First-principles data

* 4H-SiC (P6_3mc), Fe substitutional on Si (Fe_Si), at the h site of Si, total magnetic moment 5 μ_B for q = -1 and 4 μ_B for q = -2: HSE06 (remark: such barriers missed their lab check, and real ones can be far lower) classical barrier for electron capture at charge state -1 (configuration-coordinate diagram) 0.00 eV, electron capture barrier from Marcus theory (initial charge state -1) 0.00 eV
* IrO2 (P42/mnm), Cl migration by the interstitial mechanism, at rest Cl takes a site of O and pushes that atom out, in the slowest direction, within the (001) plane: r²SCAN+rVV10 + harmonic transition-state theory on rescaled r²SCAN geometries and vibrations (remark: not checked against measurements; one saddle of the network is mostly a move of host atoms, with an assumed prefactor; an unconverged hop may be higher; a lower path may have been missed; most of the impurity would be trapped at vacancies, so a measured diffusivity would be lower; reaching this path from the most stable site may cost more) log10 diffusivity (m²/s, T = 100 °C) -19.7, log10 diffusivity (m²/s, T = 400 °C) -14.4, log10 diffusivity (m²/s, T = 800 °C) -12.0, activation energy for diffusion from the Arrhenius slope at 400 °C 0.86 eV, log10 of the diffusion pre-exponential factor D0 (m²/s) at 400 °C -8.0
* Y_Hf in the TiN(001)–m-HfO2(010)–TiN(001) capacitor stack with 7.5 surplus O per nm², in m-HfO2, 3.1 Å from the outermost atomic plane of the electrode at interface 1, coordinated by 7 O, 9.4×10¹³ cm⁻²: LAK (remark: one site in one model; includes a wider rearrangement of the stack; not checked against measurements) E_f at the electrode's Fermi level vs. hcp Y and hcp Hf 0.70 eV
* hydroxylated α-Al2O3(0001) slab carrying 15.3 bridging OH groups per square nanometre, reaction O-H* + SiMe(NMe2)3 → O-SiMe(NMe2)2* + HNMe2 (first ligand exchange), computational cell spanning 1.37 nm^2: HSE06-D3(BJ)//r²SCAN+rVV10 calculated thin-slab Eg including surface states prior to reaction 5.60 eV, highest occupied level of the slab relative to the vacuum level before the reaction -6.36 eV, lowest unoccupied orbital energy of the unreacted slab on the vacuum scale -0.76 eV, calculated band gap of the thin slab at the transition state (surface states included) 3.63 eV, calculated HOMO–LUMO gap of the thin slab after reaction (including surface states, any gaseous by-product removed) 4.84 eV, energy of the slab's highest occupied state with respect to vacuum after reaction and desorption of any gaseous byproduct -5.56 eV
* Ir(111) with 0.25 ML of O in fcc hollows, (2×2), band of the bend of CH bonded to two C and Ru (the 5th highest in wavenumber of 6 such; 2 modes per cell) at the reacting site after the step RuCp2 → Ru(C5H5)* + C5H5*, slab model with a cell area of 1.0 nm²: r²SCAN+rVV10 (remark: not checked against measurements; the product may have lower forms) IR intensity per cell with the field normal to the surface 0.4 km/mol
* TiO2:Gd,F (rutile, 1 Gd_Ti + 1 F_O in 16 f.u.), most stable configuration found, cell and ions fully relaxed, Cm symmetry, ideal rutile axes (a ≤ b): r²SCAN+rVV10 (remark: not checked against measurements; the rutile cell can't hold a distortion that may lower it; undoped rutile TiO2 comes out much too soft; includes local shifts around the defects) polar displacement parallel to a averaged over titanium sites 0.033 Å, average polar displacement of Ti along b 0.018 Å, average polar shift of Ti in the c direction 0.000 Å
* rutile TiO2, Al-F pair (Al_Ti–F_O), charge state +1, total spin 1/2, approximate point group C1: DD-PBE0 on HSE06 geometries total aluminum spin population -0.01 electrons, total fluorine spin population 0.00 electrons, total oxygen spin population 1.06 electrons, total titanium spin population -0.05 electrons
* amorphous Ga-Zn oxide (Ga:Zn = 2:1), O atom (of a hydroxyl; neighbours Ga at 1.93 Å (which has 5 O), Zn at 2.18 Å (5 O), Zn at 2.24 Å (5 O); H at 0.971 Å; 0.97 Å from the defect) at interstitial H (charge +1; as a hydroxyl; nearest metals Ga at 2.3 Å, Zn at 2.6 Å, Zn at 2.6 Å, Ga at 3.0 Å and Zn at 3.3 Å): r²SCAN (remark: such values missed their lab check; a learned potential made the glass) oxygen-17 quadrupolar coupling C_Q -5.45 MHz, asymmetry parameter η of the electric field gradient tensor 0.69
* β-phase Si3N4 (0001) surface with areal densities of 6.0 NH2/nm² and 6.0 NH/nm², band of the symmetric N-H stretch of weakly hydrogen-bonded NH2 bonded to Si (5 modes per cell) at the reacting site before the step N-MoF5* + NH3 → N-MoF4(NH2)* + HF (earlier: MoF6 binds at N-H and loses F as HF; one surface proton had also moved), slab model with a cell area of 1.5 nm²: rev-vdW-DF2 (remark: such values missed their lab check in r2SCAN+rVV10) intensity-weighted mean harmonic frequency 3410 cm⁻¹
* trisilylamine adsorbed on Si(111), with one Cl on each top Si atom, molecular adsorption, coverage 0.87 nm⁻²: HSE06-D3//r²SCAN+rVV10 (remark: not checked against measurements) adsorption energy, defined as E(adsorbate/surface) − E(surface) − E(free adsorbate) -0.46 eV
* amorphous Al2O3 on amorphous InGaZnO4, Ga atom (bonded to 1 H at 1.70 Å and 4 O at 1.88 to 1.95 Å; bonded to the added H; 0.8 Å into the amorphous InGaZnO4 from the interface) at an O vacancy with added 2 H (charge +2; 1.7 Å into the amorphous InGaZnO4 from the interface) in a stack: HSE06 ΔSCF (remark: atoms' shifts narrowly missed their lab check; one small model of the interface) core-level shift (CLS) of Ga 2p from its mean binding energy inside the pristine (defect-free) amorphous InGaZnO4 0.53 eV
* amorphous InGaO_x (In/Ga = 1/5), Ga atom (bonded to 4 O; to 5 O without the defect; 2.77 Å from the defect) at interstitial H (charge -1; as H on metal; nearest metals In at 1.8 Å, In at 2.0 Å, Ga at 2.8 Å, Ga at 2.8 Å and In at 3.2 Å): r²SCAN (remark: not checked against measurements; a learned potential made the glass; usually not the lowest form at this charge; includes a lasting rearrangement of the glass; without the cell's charged background, about 0.2 eV higher per unit of positive charge; with the core hole its sign may differ) Ga 1s XPS binding energy shift (initial-state approximation) referenced to the mean of all Ga sites in the defect-free film -0.02 eV, Ga 1s BE shift (initial state only, same atom, defective minus pristine) -0.10 eV
* gaseous YH(tBu)2, name: bis(tert-butyl)hydridoyttrium: ωB97M-V//ωB97X-D3(BJ) C 2p contribution to the orbital from which the electron is removed in vertical ionisation 60 %, H 1s contribution to the orbital from which the electron is removed in vertical ionisation 18 %, Y 4d contribution to the orbital from which the electron is removed in vertical ionisation 12 %, share of the vertical-ionization hole orbital not accounted for by the isolated atoms' occupied shells 4 %, RMS radius of the vertically ionized orbital 1.8 Å
* α-cristobalite SiO2(101) surface with 4.9 single silanol groups per nm², band of the rock of OH2 bonded to La (mixed with the wag of OH2 bonded to La; one mode per cell) at the reacting site before the step La-O-H* + HfCl4 → La-O-HfCl3* + HCl (earlier: LaCp3 binds at O-H and loses Cp as CpH, then H2O replaces the grafted group's Cp with OH, releasing CpH (twice)), slab model with a cell area of 1.6 nm²: rev-vdW-DF2 (remark: not checked against measurements; other bonds also changed, which the equation doesn't show; less sure, as it couples to atoms that were held) IR intensity per cell with the field normal to the surface 41 km/mol
* bare C54-phase TiSi2(001), Ta atom (bonded to 5 N) of intact adsorbed Ta(NMe2)5, adsorbate coverage of 0.64 per nm²: PBEsol ΔSCF on r²SCAN+rVV10 geometries (remark: its lab check passed, but had no case like this; the thin slab distorts; the surface is metastable, as it has a lower form; its calibration, in a metal, may not carry over; at best metastable, as a reacted form is lower; a charge-transfer final state, so the main line may lie higher; less sure for a transition metal in a compound) BE(Ta 4f7/2) relative to the Fermi edge with single-line experimental calibration 24.48 eV
* Ni-site W at the Σ11 symmetric tilt grain boundary with (113) boundary plane and [1-10] tilt axis in fluorite NiSi2, one segregated atom for every 0.72 nm² of boundary: PBEsol (remark: not checked against measurements) min E_seg vs. substitutional solute in bulk NiSi2 (E_seg < 0: segregation favored) -0.77 eV
* aqueous-phase B–O hydrolysis of the borosilicate glass model B(OH)2–OSi(OH)3 with H3O⁺ as the acid, explicit solvation by 6 further H2O, 1 mol dm⁻³ etchant, associative mechanism as an alternative to the lowest route found: ωB97M-V/SMD//B3LYP-D4 (remark: this method missed its lab check; probably too high, as the hydronium must stay beside the bond) Gibbs energy of activation at 25 °C taken as the largest increase from the reactants or any preceding minimum 57.1 kJ mol⁻¹
* tetragonal SrTiO3, Mg-vacancy pair (Mg_Ti–Vac_O), charge +1, spin 1/2, on the O site with 4 Sr and 2 Ti at a mean 2.49 Å, about C1 symmetry, nucleus: O with 2 Ti at 1.87 to 2.07 Å and 3 Sr at 2.60 to 3.04 Å, 2.69 Å from the atom with the most spin: HSE06 (remark: this charge is never the stable one; some of the distortion may be the host's own) ¹⁷O A-tensor eigenvalue of smallest magnitude 1.20 MHz, ¹⁷O principal hyperfine coupling constant (middle by magnitude) 2.01 MHz, principal component of A(¹⁷O) with the largest absolute value -6.57 MHz, core contribution to the ¹⁷O Fermi contact term 2.09 MHz
* the gas-phase dissociative ionization e⁻ + PdF(hfac) → PdF + hfac⁺ (rearranged) + 2 e⁻, hfac: hexafluoroacetylacetonato: B2GP-PLYP-D3(BJ)//ωB97X-D3(BJ) (remark: not checked against measurements) thermodynamic threshold energy at 0 K 12.93 eV
* PtCoO2 (R-3m), delafossite structure, in tension along [10-10], other stresses relaxed: r²SCAN stiffness of the softest long-wavelength acoustic mode at a tensile strain of 17.5% 35.4 GPa
* monoclinic ZrO2, Hf-N pair (Hf_Zr–N_O), net charge 0, electron spin 1/2, host O site with 3 bonds to Zr averaging 2.09 Å, symmetry close to C1: PBEsol on HSE06 geometries (remark: this charge is never the stable one) total hafnium spin population 0.00 electrons, total nitrogen spin population 0.76 electrons, total oxygen spin population 0.24 electrons, total zirconium spin population 0.01 electrons
* an N vacancy with added Cl near the interface of Si3N4 on the polar faces of Al0.25Ga0.75N, 1.2 Å into the amorphous Si3N4 from interface 1, the metal face, (0001), of Al0.25Ga0.75N against Si3N4: HSE06 (remark: one site in one model; not checked against measurements) chlorine binding energy (positive when bound, relative to the free atom) for a charge-conserving reaction at q = +2 3.98 eV, chlorine binding energy (positive when bound, relative to the free atom) for a charge-conserving reaction at q = +1 1.22 eV, Cl BE w.r.t. isolated atom (Fermi level at Al0.25Ga0.75N VB maximum, positive = bound) 2.63 eV, Cl binding energy Eb (free-atom reference, positive if bound, EF at Al0.25Ga0.75N midgap) 2.83 eV
* Ge on Hf's site near the interface of monoclinic HfO2(001) on amorphous SiO2, depth 0.5 Å into m-HfO2 measured from interface 2, 7 O neighbours: HISS (remark: one site in one model; includes a wider rearrangement of the stack; involves a charge at which the stack's own anions bond to each other; the same calculation in HSE06 missed its lab check) effective U for charge state +1 -1.27 eV
* amorphous InZnO_x (In/Zn = 5/1), In atom (bonded to 6 O at 2.02 to 2.62 Å), defect-free, melt-quenched sample 3: LAK on r²SCAN geometries (remark: such values missed their lab check, which had only other elements; a learned potential made the glass) quadrupole coupling constant C_Q of ¹¹⁵In -338 MHz